Computed values

compound  space group  method  net magnetization [μB/atom]
BaMo2(PO4)3  R-3c  r2SCAN+U  0.28
eta-Mn$_3$N$_2$  -  r2SCAN  0.00